Computed values

ordered Mg₀.₅Zn₀.₅S₀.₂₅Te₀.₂₅Se₀.₅ (Pmm2, No. 25); r2SCAN; highest zone-centre vibration of the computed cell 343.1 cm⁻¹; energy of mixing from Mg2Zn2STe3 and Mg2Zn2SSe3 in the Pmm2 structure 10.61 meV/atom
CuNbO₃ (C2/m, No. 12), under biaxial strain of +3% in the (100) plane, other dimensions fixed; r2SCAN; energy relative to the unstrained cell 14.81 meV/atom; mean in-plane stress, positive in tension 5.791 GPa
face-centered tetragonal indium; LDA; density of states within about 0.2 eV of the Fermi level 0.441 states/eV per atom; mean Fermi velocity 15.28 10⁵ m/s
Hf₂Zr₂O (P4/mmm, No. 123); HSE06; density of states within about 0.2 eV of the Fermi level 0.554 states/eV per atom; shear modulus (Hill average) 83.91 GPa; Young's modulus (Hill average) 209.0 GPa; elastic constant C11 219.9 GPa; elastic constant C12 86.85 GPa; elastic constant C13 100.5 GPa
zincblende nickel mononitride; RPA@r²SCAN; energy of formation 0.60 eV/atom
V₂MoO₈ (Cmm2, No. 35), under uniaxial strain of -2.25% in the [010] direction; PBEsol; lowest optical phonon at the zone centre (negative if imaginary) -176.8 cm⁻¹
β-NaS (P63/mmc), +3% biaxial strain in the (0001) plane, other dimensions held; LDA; energy relative to the unstrained cell 8.591 meV/atom; mean in-plane stress, positive in tension 2.394 GPa
Li₃YSc₂S₃Te₃ (P31m, No. 157); HLE16 (remark: doubtful); mean electron mass 2.93 m_e
β-InCl (Cmcm); DD-RSH-CAM; theoretical band gap 2.39 eV
ordered K₀.₅Cs₀.₅LiS (P4mm, No. 99); HSE06; theoretical band gap 3.50 eV
ordered In₀.₅Al₀.₅S (C2, No. 5); PBEsol; static permittivity 20.9
Be2C3 (Pnnm), +3.6% uniaxial strain along [010]; PBEsol; energy relative to the unstrained cell 6.483 meV/atom; uniaxial stress, positive in tension 6.981 GPa